Simulation summary

[HSE06] Gd₂Pd₄SiGe₃ (Amm2): enthalpy of formation = -0.96 eV/atom